DFT results

LDA gives a P_Se center (next to 4 Zn) in triclinic ordered Cd₀.₁₂₅Zn₀.₈₇₅S₀.₇₅Se₀.₂₅ (space group No. 1) (site fraction 1/4) (remark: doubtful: it includes the strain energy of another functional's geometry) a substitution energy of 1.85 eV.
PET-OMat-S (machine-learned potential) predicts that an Au_Mg center in tetragonal Mg-Zr-Cu compound MgZr₄Cu (space group No. 123) (site fraction 1/4) has a substitution energy of -1.15 eV.
LDA gives Si substituting for Al (site 3 of 4) in Ru5Rh2Al7 (space group P2/m) (1 in 14) (remark: doubtful: it includes the strain energy of another functional's geometry) a substitution energy of -0.40 eV.
LAK gives a Pd_Mg center in tetragonal magnesium aluminum oxide (MgAl₂O₄) (space group No. 141) (site fraction 1/4) (remark: doubtful: it includes the strain energy of another functional's geometry) a substitution energy of 7.33 eV.
MS0 gives Zn substituting for Al (next to 1 As and 3 P) in Ga3Al3P5As (space group P2) (1 in 6) (remark: doubtful: it includes the strain energy of another functional's geometry) a substitution energy of 1.93 eV.
HSE06 gives Au substituting for Ga in α-AgGaO2 (space group R-3m) (1 in 7) (remark: doubtful: it includes the strain energy of another functional's geometry) a substitution energy of 6.62 eV.
PBEsol gives a Zn_Co center in cubic Nb-Co-Cu compound NbCo₄Cu (space group No. 216) (site fraction 1/16) a substitution energy of 0.08 eV.
r2SCAN+D3(BJ) gives a Sn_Te center in hexagonal gallium(II) telluride (space group No. 194) (site fraction 1/16) a substitution energy of 2.07 eV.
PBEsol predicts that a Li_Al center (site 2 of 2) in monoclinic aluminum zirconium carbide (Al₄Zr₂C₅) (space group No. 12) (site fraction 1/12) (remark: doubtful: it relaxed to a cell whose proportions differ from the given one's by over 8%) has a substitution energy of 2.68 eV.
MACE-MPA-0 (machine-learned potential) predicts that Co substituting for Ni in Mg2Sc3Ni3 (space group P63/mcm) (1 in 12) has a substitution energy of 0.46 eV.
PBEsol gives a Si_As center in rhombohedral barium copper arsenide (BaCu₄As₂) (space group No. 166) (site fraction 1/8) a substitution energy of 0.43 eV.
SevenNet-0+D3(BJ) (machine-learned potential) gives O substituting for P in a sheet of GeP (1 in 18) a substitution energy of -1.67 eV.
HSE06 predicts that a Sn_Zn center (site 1 of 5) in hexagonal Cu-Zn compound CuZn₁₅ (space group No. 187) (site fraction 1/45) (remark: doubtful: it includes the strain energy of another functional's geometry) has a substitution energy of 1.15 eV.
LDA gives Ni substituting for Ir in MgIrCuAl (space group F-43m) (1 in 8) (remark: doubtful: it includes the strain energy of another functional's geometry) a substitution energy of 0.64 eV.
r2SCAN predicts that Al substituting for In (12-fold site) in Sc3Rh2In4 (space group P-6) (1 in 12) has a substitution energy of -0.29 eV.
r2SCAN gives a P_Se center in trigonal Y₃Sb₂Se (space group No. 164) (site fraction 1/4) a substitution energy of 0.23 eV.
PBEsol predicts that an O_B center in trigonal niobium diboride (NbB₂) (space group No. 164) (site fraction 1/36) has a substitution energy of 1.07 eV.
MACE-MPA-0 (machine-learned potential) gives a Pb_Ga center in hexagonal Ta-Fe-Ga compound Ta₂Fe₃Ga (space group No. 194) (site fraction 1/6) a substitution energy of 2.76 eV.
r2SCAN+rVV10 predicts that vanadium at the Mo position in rhombohedral molybdenum telluride (Mo₃Te₄) (space group No. 148) (site fraction 1/12) (remark: doubtful: it includes the strain energy of another functional's geometry) has a substitution energy of -0.04 eV.
SOGGA gives a Si_N center in tetragonal In₄NAs₃ (space group No. 115) (site fraction 1/4) (remark: doubtful: it includes the strain energy of another functional's geometry) a substitution energy of 0.10 eV.
HSE06 gives an Y_Ti center in gamma-titanium aluminide (site fraction 1/16) a substitution energy of 1.09 eV.
rev-vdW-DF2 gives Na substituting for Zr (site 1 of 2) in Hf2Zr2NbN5 (space group C2) (1 in 6) (remark: doubtful: it includes the strain energy of another functional's geometry) a substitution energy of 2.00 eV.
PBEsol gives an Al_Si center in tetragonal calcium rhodium silicide (CaRh₂Si₂) (space group No. 139) (site fraction 1/10) a substitution energy of 0.69 eV.
r2SCAN predicts that a Pb_Mg center in cubic magnesium silicide (site fraction 1/16) has a substitution energy of 1.54 eV.
r2SCAN+D3(BJ) predicts that an Y_Ba center in rhombohedral barium lanthanum ruthenium oxide (Ba₂LaRuO₆) (space group No. 148) (site fraction 1/6) (remark: not the ground state) has a substitution energy of -0.97 eV.
r2SCAN predicts that a Sn_Fe center in Heusler FeCo₂Ga (site fraction 1/8) has a substitution energy of 1.72 eV.
PBEsol gives a Bi_Te center (next to 2 V and 1 Zr) in a sheet of Zr₂VS₄Te₂ (site fraction 1/6) (remark: doubtful) a substitution energy of 0.93 eV.
PET-MAD-S 1.6 (machine-learned potential) gives a La_Sr center in hexagonal strontium palladium copper arsenide (Sr₂PdCuAs₂) (space group No. 187) (site fraction 1/8) a substitution energy of -0.81 eV.
WC gives F substituting for O in BaIn2O4 (space group I41/amd) (1 in 16) (remark: doubtful: it includes the strain energy of another functional's geometry) a substitution energy of -0.64 eV.
PET-OMat-S (machine-learned potential) gives a Mn_Ir center (site 1 of 2) in orthorhombic Ta-Ir compound TaIr (space group No. 51) (site fraction 1/12) a substitution energy of 1.32 eV.
PBEsol gives a Hg_In center in tetragonal Au-Ag-In compound AuAg₂In (space group No. 119) (site fraction 1/8) a substitution energy of 0.32 eV.
HSE06 gives Co substituting for Ni in Ti3Ni2Si4 (space group C2/m) (1 in 8) a substitution energy of 0.77 eV.